First-principles data

At the r2SCAN+U level, CrScSr3O6 [#167] shows a density-of-states mass of conduction electrons of 4.6 m₀, an effective density of states in the conduction band at room temperature of 2.5e+20 cm⁻³, an energy difference from the first conduction band to the next with the same spin of 0.20 eV, an effective hole mass of 13 m₀, a hole DOS mass mdh of 18 m₀ and a valence band effective density of states Nv at room temperature of 1.9e+21 cm⁻³. According to r2SCAN+U+rVV10, NH4NiPO4·H2O [#31] has a largest local spin moment inside an integration sphere of 1.72 μ_B and an energy by which the best altermagnetic configuration is favored over the best non-altermagnetic one of -1.1 meV per magnetic atom.